Relaxed structures from a DFT study of the In vacancy at the P core of the perfect 60° dislocation in InP (F-43m)

They can include metastable forms and reference structures, such as a clean host or a free molecule. Learned potentials proposed many of the starting structures, and made any amorphous part.

The defect in the dipole's cell (In287P288, charge +3), relaxed in r2SCAN:
575
Lattice="19.6787 -20.5315 -0.9592 23.5939 20.5315 0.4259 0 0 16.707" pbc="T T T"
P 25.759 -0.476 -0.321
In 18.991 -3 -0.09
P 16.619 -3.925 -0.009
P 23.917 -3.853 -0.045
In 12.431 -3.739 0.014
In 26.338 -2.995 -0.039
P 21.713 -7.261 0.138
In 24.121 -6.413 0.107
P 31.581 -3.571 0.102
P 21.516 -17.531 0.185
In 23.96 -16.647 0.175
P 24.136 -14.085 0.216
In 26.574 -13.24 0.236
P 26.645 -10.661 0.204
In 21.784 -9.822 0.207
In 29.081 -9.793 0.24
P 29.096 -7.186 0.156
In 16.92 -6.466 0.224
In 31.528 -6.225 0.204
In 16.814 -16.694 0.251
P 16.957 -14.139 0.323
In 19.348 -13.249 0.253
P 19.384 -10.69 0.263
P 11.708 -1.15 0.307
In 14.641 -9.934 0.362
P 14.587 -7.407 0.373
In 34.22 -2.898 0.403
P 12.251 -10.738 0.518
In 9.814 -6.711 0.617
P 42.168 -0.469 0.552
In 37.489 0.424 0.596
P 7.406 -7.373 0.73
P 10.004 -4.228 0.693
P 35.016 -0.42 0.677
In 5.42 -2.954 0.786
P 38.01 2.947 0.751
In 33.45 4.049 0.924
In 35.859 7.273 0.87
P 5.996 -0.435 1.009
In 8.426 0.428 1.034
P 33.442 6.557 0.982
In 1.34 0.468 1.058
P 31.094 3.165 1.058
In 31.021 10.64 1.081
P 9.184 2.896 1.175
In 28.662 7.329 1.16
P 28.623 9.854 1.184
In 26.373 14.144 1.249
P 11.77 6.269 1.302
P 26.312 6.408 1.297
P 14.218 9.823 1.276
P 21.503 9.81 1.337
In 16.66 10.669 1.333
In 23.902 10.687 1.29
P 23.98 13.246 1.316
P 16.743 13.251 1.327
P 26.604 16.698 1.31
In 11.755 3.649 1.363
In 26.447 3.863 1.358
P 19.127 6.39 1.401
In 14.198 7.215 1.352
In 21.536 7.25 1.375
In 19.192 14.087 1.355
P 19.428 16.65 1.416
In 21.886 17.542 1.407
P 24.103 2.946 1.481
P 16.872 2.955 1.504
In 19.287 3.833 1.505
P 15.032 -0.558 1.7
P 29.32 -0.428 1.73
In 17.367 0.428 1.723
In 24.525 0.415 1.734
P 22.152 -0.471 1.762
P 20.23 -3.858 2.036
In 22.632 -3.001 2.011
In 31.43 0.843 2.025
P 27.672 -3.807 2.088
In 30.122 -2.902 2.13
P 25.375 -7.245 2.211
In 20.495 -6.408 2.222
In 27.8 -6.383 2.228
In 15.595 -3.063 2.15
P 17.944 -17.577 2.332
In 20.356 -16.662 2.285
P 20.526 -14.104 2.339
In 22.939 -13.232 2.311
P 22.994 -10.667 2.299
P 30.284 -10.714 2.343
In 25.415 -9.819 2.291
P 18.117 -7.285 2.316
P 32.743 -7.161 2.316
P 13.393 -4.212 2.319
In 15.813 -13.258 2.426
In 18.195 -9.839 2.358
P 15.816 -10.716 2.469
In 13.45 -6.708 2.519
In 35.22 -6.391 2.454
P 35.413 -3.814 2.499
In 11.05 -9.962 2.629
In 37.936 -3.001 2.553
P 11.041 -7.452 2.681
In 8.755 -3.262 2.717
P 11.529 -0.999 2.652
P 38.59 -0.493 2.677
In 41.041 0.423 2.652
In 6.273 -6.491 2.826
In 34.064 0.67 2.809
P 6.368 -3.952 2.876
In 36.955 3.904 2.853
P 37.019 6.432 2.944
P 9.411 -0.782 3.026
P 34.562 3.154 2.991
P 2.48 -0.431 3.139
In 4.928 0.476 3.146
In 32.258 7.343 3.09
P 5.475 3 3.217
In 29.916 4.025 3.161
P 29.867 6.535 3.236
P 32.22 9.857 3.156
In 7.967 3.824 3.256
P 8.102 6.396 3.287
In 27.449 10.7 3.285
In 13.016 10.751 3.349
P 27.477 13.24 3.335
In 10.561 7.21 3.371
In 25.121 7.267 3.391
P 17.877 9.81 3.427
P 25.073 9.816 3.375
In 20.301 10.664 3.427
P 20.389 13.229 3.439
In 22.807 14.109 3.414
In 25.481 17.58 3.424
P 13.122 2.884 3.49
P 27.642 2.995 3.453
P 15.459 6.376 3.457
P 22.741 6.388 3.467
In 17.892 7.239 3.481
P 23.057 16.667 3.478
In 13.648 0.381 3.605
P 20.523 2.964 3.612
In 15.584 3.804 3.562
In 22.907 3.837 3.56
P 18.569 -0.46 3.847
In 20.944 0.43 3.832
In 28.075 0.485 3.78
P 25.752 -0.48 3.858
P 23.903 -3.852 4.134
In 19.085 -2.98 4.15
In 26.327 -2.999 4.138
In 12.066 -3.283 4.21
P 21.709 -7.256 4.321
P 29.095 -7.191 4.335
In 24.118 -6.411 4.289
P 16.743 -3.887 4.273
P 31.581 -3.574 4.28
P 21.522 -17.539 4.366
In 16.813 -16.693 4.432
In 23.969 -16.658 4.357
P 24.14 -14.095 4.398
In 26.583 -13.261 4.422
In 19.347 -13.247 4.436
P 19.38 -10.687 4.447
P 26.648 -10.676 4.387
In 21.779 -9.819 4.387
In 29.081 -9.801 4.421
In 16.928 -6.437 4.408
In 31.528 -6.228 4.383
P 16.956 -14.137 4.508
In 14.644 -9.914 4.591
P 14.597 -7.386 4.639
In 34.222 -2.899 4.582
P 12.256 -10.743 4.696
P 42.174 -0.469 4.734
In 9.845 -6.616 4.758
P 9.793 -4.088 4.83
In 37.495 0.422 4.776
P 7.433 -7.331 4.895
P 35.02 -0.421 4.857
P 38.01 2.946 4.929
In 5.401 -2.943 5.004
In 33.449 4.044 5.104
In 35.861 7.27 5.051
P 6.14 -0.453 5.187
In 8.645 0.423 5.202
In 1.348 0.457 5.242
P 31.092 3.162 5.237
P 33.443 6.551 5.162
P 9.237 2.924 5.333
In 28.667 7.339 5.339
In 31.026 10.673 5.255
P 28.631 9.868 5.362
In 26.36 14.142 5.439
In 26.451 3.868 5.538
P 11.783 6.289 5.476
P 26.317 6.413 5.476
In 14.208 7.232 5.531
P 14.223 9.836 5.453
P 21.498 9.807 5.516
In 16.665 10.679 5.511
In 23.896 10.684 5.471
P 23.969 13.243 5.499
P 16.749 13.259 5.504
In 19.2 14.091 5.533
P 26.591 16.695 5.506
In 11.8 3.678 5.554
P 19.123 6.387 5.579
In 21.531 7.247 5.553
P 19.443 16.653 5.593
In 21.907 17.539 5.584
P 16.858 2.964 5.676
P 24.108 2.951 5.662
In 19.279 3.827 5.681
P 14.846 -0.524 5.779
In 17.24 0.419 5.848
P 22.165 -0.468 5.949
P 29.315 -0.431 5.909
In 24.533 0.422 5.918
In 22.658 -2.996 6.217
In 31.427 0.838 6.199
P 20.265 -3.85 6.274
P 27.665 -3.81 6.265
In 15.46 -3.016 6.291
In 30.117 -2.905 6.306
P 25.371 -7.25 6.39
In 20.496 -6.403 6.409
In 27.797 -6.385 6.406
P 17.943 -17.571 6.515
In 20.358 -16.665 6.462
P 20.525 -14.106 6.519
In 22.94 -13.236 6.488
P 22.991 -10.67 6.478
P 30.287 -10.726 6.523
In 18.195 -9.825 6.542
In 25.415 -9.825 6.468
P 18.115 -7.271 6.505
P 32.745 -7.165 6.495
P 13.139 -3.916 6.489
In 15.813 -13.26 6.614
In 35.222 -6.392 6.632
P 15.824 -10.721 6.673
In 13.343 -6.455 6.656
P 35.419 -3.814 6.676
In 37.945 -3.001 6.729
In 11.051 -9.924 6.782
P 11.014 -7.403 6.835
In 41.051 0.425 6.835
P 38.598 -0.492 6.858
In 6.296 -6.457 7
In 8.772 -3.148 6.976
In 34.06 0.668 6.985
In 36.954 3.901 7.031
P 6.394 -3.915 7.088
P 37.021 6.429 7.123
P 34.56 3.152 7.171
P 9.53 -0.709 7.297
P 2.519 -0.441 7.308
In 4.989 0.444 7.303
In 29.918 4.03 7.338
In 32.261 7.357 7.263
P 32.225 9.874 7.325
P 5.495 2.977 7.391
In 7.993 3.771 7.447
P 29.872 6.54 7.413
P 8.117 6.356 7.468
In 13.017 10.746 7.53
In 27.451 10.71 7.462
P 27.498 13.252 7.513
P 27.645 2.997 7.633
P 15.465 6.387 7.635
P 22.738 6.384 7.644
In 10.569 7.194 7.557
In 25.118 7.267 7.568
P 17.879 9.814 7.606
P 25.076 9.819 7.552
In 20.303 10.665 7.608
P 20.39 13.23 7.62
In 22.807 14.107 7.6
In 25.488 17.577 7.623
P 13.152 2.873 7.657
In 15.574 3.814 7.737
In 22.897 3.83 7.738
In 17.894 7.244 7.659
P 23.063 16.663 7.665
In 13.605 0.321 7.835
P 20.51 2.958 7.789
P 18.503 -0.455 7.981
P 25.754 -0.48 8.041
In 20.896 0.417 7.987
In 28.076 0.488 7.962
P 23.912 -3.852 8.333
In 18.989 -2.975 8.323
In 26.334 -2.998 8.324
P 16.614 -3.858 8.441
P 21.532 -17.543 8.538
In 23.981 -16.672 8.525
P 21.706 -7.255 8.506
P 29.097 -7.195 8.51
In 24.116 -6.412 8.468
P 31.582 -3.575 8.454
P 11.375 -0.656 8.504
In 16.809 -16.68 8.613
P 24.147 -14.106 8.568
In 26.591 -13.276 8.591
In 19.343 -13.24 8.611
P 19.377 -10.681 8.629
P 26.652 -10.688 8.559
In 21.777 -9.817 8.565
In 29.083 -9.805 8.595
In 16.896 -6.405 8.575
In 31.528 -6.229 8.558
P 16.95 -14.122 8.701
In 14.618 -9.836 8.742
P 14.533 -7.287 8.748
In 12.029 -3.096 8.67
In 34.221 -2.899 8.755
P 12.249 -10.72 8.852
In 9.825 -6.63 8.933
P 42.2 -0.475 8.907
In 37.49 0.426 8.949
P 9.782 -4.132 9.037
P 35.017 -0.421 9.033
P 7.42 -7.348 9.072
P 38.01 2.949 9.108
In 5.412 -2.959 9.229
In 35.862 7.289 9.218
In 33.451 4.056 9.28
P 33.445 6.565 9.337
P 6.075 -0.47 9.422
In 8.586 0.326 9.446
In 1.387 0.45 9.414
P 31.095 3.172 9.415
In 31.019 10.662 9.426
P 9.218 2.842 9.548
In 28.661 7.333 9.514
P 28.624 9.86 9.537
P 14.219 9.82 9.634
In 26.373 14.137 9.622
In 11.776 3.604 9.704
In 26.443 3.861 9.715
P 11.78 6.242 9.658
P 26.311 6.407 9.653
In 14.196 7.209 9.709
In 21.531 7.244 9.732
P 21.502 9.805 9.695
In 16.66 10.668 9.69
In 23.901 10.682 9.651
P 23.979 13.241 9.68
P 16.746 13.251 9.683
In 19.197 14.087 9.713
P 26.6 16.688 9.709
P 24.098 2.943 9.839
P 16.854 2.955 9.85
P 19.122 6.385 9.756
P 19.444 16.649 9.772
In 21.909 17.537 9.763
In 19.268 3.825 9.859
P 14.903 -0.49 10.044
In 17.27 0.41 10.049
P 22.127 -0.473 10.115
P 29.324 -0.427 10.085
In 24.505 0.411 10.089
P 20.204 -3.85 10.439
P 27.678 -3.809 10.442
In 22.613 -3 10.387
In 31.431 0.85 10.378
In 15.41 -2.98 10.526
In 30.126 -2.901 10.483
In 20.36 -16.663 10.627
P 22.999 -10.672 10.645
In 25.42 -9.823 10.634
P 25.379 -7.25 10.561
In 20.47 -6.401 10.582
In 27.803 -6.384 10.58
P 17.95 -17.582 10.678
P 20.53 -14.106 10.684
In 22.942 -13.235 10.651
P 30.285 -10.731 10.698
In 18.178 -9.816 10.715
P 18.08 -7.261 10.671
P 32.742 -7.168 10.67
In 15.796 -13.202 10.789
P 15.781 -10.645 10.849
In 35.218 -6.395 10.807
P 13.09 -4.029 10.824
P 35.412 -3.817 10.85
In 13.383 -6.559 10.899
In 37.935 -3.002 10.899
In 11.047 -9.953 10.955
P 11.031 -7.44 10.986
P 38.593 -0.495 11.026
In 41.043 0.42 10.991
In 6.306 -6.483 11.187
In 8.806 -3.251 11.197
In 34.064 0.676 11.162
In 36.956 3.917 11.206
P 6.419 -3.946 11.319
P 34.564 3.161 11.347
P 37.017 6.449 11.296
In 32.258 7.356 11.441
P 11.628 -1.264 11.466
P 2.514 -0.436 11.515
In 4.983 0.455 11.526
In 29.916 4.034 11.516
P 32.22 9.873 11.501
P 9.52 -0.816 11.63
P 5.486 2.985 11.583
In 7.987 3.768 11.621
P 8.115 6.352 11.649
P 29.87 6.545 11.59
In 27.459 10.704 11.644
In 10.569 7.186 11.721
In 25.118 7.264 11.748
P 25.082 9.816 11.733
In 13.014 10.743 11.704
P 27.506 13.245 11.701
P 27.644 3 11.808
P 15.449 6.343 11.814
P 22.737 6.378 11.823
In 17.878 7.219 11.836
P 17.872 9.794 11.783
In 20.296 10.655 11.784
P 20.388 13.222 11.797
In 22.806 14.104 11.776
P 23.061 16.663 11.848
In 25.486 17.58 11.813
P 13.101 2.821 11.862
In 15.551 3.759 11.913
In 22.891 3.824 11.917
P 20.503 2.945 11.965
In 13.563 0.297 12.102
In 28.074 0.488 12.131
P 18.502 -0.472 12.188
P 25.751 -0.48 12.206
In 20.896 0.406 12.182
P 23.912 -3.855 12.485
In 18.962 -2.989 12.52
In 26.333 -2.997 12.49
In 24.118 -6.414 12.634
P 16.561 -3.876 12.645
P 31.584 -3.573 12.632
P 21.519 -17.533 12.712
In 23.962 -16.642 12.699
P 24.138 -14.084 12.742
P 26.649 -10.673 12.731
In 21.782 -9.824 12.729
P 21.709 -7.262 12.662
P 29.098 -7.192 12.686
In 31.529 -6.227 12.735
P 12.194 -3.093 12.664
In 16.813 -16.692 12.77
P 16.958 -14.136 12.838
In 26.581 -13.254 12.757
In 19.349 -13.247 12.777
P 19.383 -10.688 12.783
In 29.083 -9.801 12.768
In 16.881 -6.419 12.76
In 34.222 -2.898 12.931
P 12.248 -10.716 13.037
In 14.603 -9.805 12.972
P 14.502 -7.235 13.057
In 9.967 -6.604 13.111
P 42.159 -0.472 13.079
In 37.494 0.426 13.121
P 7.528 -7.269 13.249
P 10.226 -4.041 13.151
P 35.022 -0.421 13.206
P 38.01 2.95 13.277
In 5.427 -2.936 13.421
In 35.866 7.29 13.402
In 33.454 4.058 13.458
P 33.449 6.567 13.513
P 6.169 -0.447 13.626
In 1.324 0.468 13.578
P 31.097 3.174 13.59
In 31.07 10.719 13.611
In 8.711 0.387 13.736
In 28.682 7.363 13.694
P 28.67 9.898 13.717
P 9.236 2.899 13.754
P 11.781 6.269 13.841
P 26.331 6.426 13.83
P 14.219 9.822 13.808
In 23.895 10.678 13.825
In 26.373 14.142 13.798
In 11.791 3.654 13.908
In 26.454 3.877 13.891
P 19.106 6.35 13.932
In 14.205 7.215 13.883
In 21.516 7.227 13.906
P 21.495 9.792 13.87
In 16.66 10.669 13.864
P 23.979 13.24 13.856
P 16.742 13.25 13.857
In 19.191 14.085 13.885
P 19.426 16.648 13.945
P 26.615 16.697 13.892
In 21.883 17.538 13.932
P 16.818 2.884 14.034
P 24.111 2.953 14.014
In 19.244 3.782 14.036
In 17.217 0.327 14.249
P 14.789 -0.607 14.265
P 22.16 -0.472 14.288
P 29.32 -0.425 14.258
In 24.53 0.421 14.264
In 22.646 -3 14.549
In 31.43 0.848 14.546
P 20.252 -3.868 14.579
P 27.673 -3.806 14.614
P 25.375 -7.245 14.735
In 20.492 -6.42 14.747
In 15.177 -3.132 14.681
In 30.123 -2.899 14.657
In 20.353 -16.66 14.807
In 22.938 -13.229 14.834
P 22.993 -10.666 14.822
In 25.415 -9.818 14.811
P 18.11 -7.284 14.828
P 32.743 -7.164 14.847
In 27.8 -6.382 14.755
P 17.941 -17.573 14.854
P 20.526 -14.103 14.862
In 15.816 -13.273 14.941
P 30.284 -10.717 14.875
In 18.204 -9.836 14.881
P 15.831 -10.734 14.978
In 35.219 -6.393 14.984
P 35.41 -3.815 15.028
In 11.091 -9.914 15.148
In 37.932 -3 15.079
P 11.07 -7.382 15.223
In 13.351 -6.266 15.175
P 38.587 -0.492 15.206
In 41.036 0.426 15.178
In 34.062 0.669 15.334
In 6.342 -6.453 15.35
P 6.576 -3.913 15.424
In 9.011 -3.222 15.355
In 36.955 3.903 15.381
P 34.562 3.153 15.521
P 37.019 6.432 15.473
In 4.895 0.492 15.631
In 32.274 7.376 15.615
P 2.457 -0.427 15.657
P 5.468 3.009 15.745
In 29.924 4.042 15.69
P 32.253 9.9 15.684
In 7.96 3.832 15.803
P 8.101 6.399 15.818
P 29.884 6.555 15.766
In 27.469 10.72 15.812
P 9.787 -0.82 15.937
In 10.562 7.207 15.903
In 25.122 7.273 15.919
P 25.09 9.827 15.903
In 13.016 10.747 15.88
P 27.535 13.266 15.863
In 22.797 14.104 15.947
P 13.124 2.839 16.046
P 27.652 3.006 15.983
P 15.455 6.357 15.99
P 22.741 6.385 15.996
In 17.886 7.226 16.01
P 17.872 9.799 15.957
In 20.296 10.657 15.957
P 20.382 13.222 15.97
P 23.033 16.663 16.014
In 25.445 17.585 15.965
P 20.511 2.948 16.14
In 15.573 3.782 16.097
In 22.897 3.831 16.088
In 20.924 0.411 16.342
In 28.081 0.494 16.309
P 18.539 -0.476 16.35
In 13.702 0.353 16.354
